1. beta-Si3N4, Al-B pair (Al_Si–B_Si): PBE0 (remark: the host may rearrange around Al_Si–B_Si(+1)) (+/0) defect level above the top of the valence band 0.57 eV
2. 4H-SiC, As-C pair (As_Si–C_i): r²SCAN binding energy (> 0 is attractive) for As_Si^+ + C_i^2+ -> (As_Si-C_i)^3+ -1.43 eV, binding energy (> 0 is attractive) for As_Si^+ + C_i^+ -> (As_Si-C_i)^2+ -0.69 eV, binding energy (> 0 is attractive) for As_Si^+ + C_i^0 -> (As_Si-C_i)^+ -0.05 eV, binding energy (> 0 is attractive) for As_Si^+ + C_i^- -> (As_Si-C_i)^0 0.67 eV, binding energy (> 0 is attractive) for As_Si^+ + C_i^2- -> (As_Si-C_i)^- 1.28 eV
3. MgSc2Se4 spinel, Mg-on-Sc antisite defect: HSE06 (remark: further charges may be stable) (0/-) defect level above the top of the valence band 0.06 eV, (0/-) defect level below the bottom of the conduction band 1.98 eV
4. Ni21Sn2P1.333B4.667 in Fm-3m, no. 225, substitutionally disordered alloy: r²SCAN mean nearest-neighbour Ni–P distance 2.18 angstrom, mean nearest-neighbour Ni–B distance 2.08 angstrom
5. Au2AgAl in P4/mmm, (001) surface, ending in Au over Al: r²SCAN WF 4.79 eV
6. Hf3O3N2 in Cmcm, Er on Hf's site, site 4c at 0 0.19 0.25: r2SCAN with HSE06 band edges (remark: further charges may be stable) number of unpaired spins in the 0 charge state (4f electrons not counted) 1, number of unpaired spins in the -1 charge state (4f electrons not counted) 0.00
7. α-AgSbS2 in C2/c, interstitial H: HSE06 (+/-) defect level above the top of the valence band 1.44 eV, (+/-) defect level below the bottom of the conduction band 0.68 eV
8. cristobalite-type BAsO4, native As interstitial: HSE06 (0/-) defect level above the top of the valence band 4.61 eV, (0/-) defect level below the bottom of the conduction band 2.25 eV
9. YOF in Pnma, no. 62, interstitial H: HSE06 (+/-) defect level above the top of the valence band 3.81 eV, (+/-) defect level below the bottom of the conduction band 2.84 eV
10. Ge3Te4 in R-3m, no. 166: r2SCAN+rVV10 N(EF) including spin-orbit coupling 0.61 per eV per atom
11. MgGa2SiN4 in I-42m, no. 121, Mg vacancy: DD-RSH-CAM (remark: further charges may be stable) (4+/+) defect level above the top of the valence band 0.32 eV, (4+/+) defect level below the bottom of the conduction band 4.51 eV, (+/0) defect level above the top of the valence band 1.36 eV, (+/0) defect level below the bottom of the conduction band 3.47 eV, (0/-) defect level above the top of the valence band 2.10 eV, (0/-) defect level below the bottom of the conduction band 2.72 eV
12. α-Sr3(PO4)2 in R-3m, no. 166, Cl replacing O, 6c site (0, 0, 0.33), most favorable growth conditions for this defect: r2SCAN with HSE06 band edges formation energy (charge +1, Fermi level at VBM) -0.59 eV, formation energy (charge 0, Fermi level at VBM) 4.30 eV, formation energy (charge -1, Fermi level at VBM) 8.87 eV